Calculated properties

* Sr2PtTiO6 (I4/m, tetragonal): hybrid DFT (HSE06) volume per atom 11.9 Å^3/atom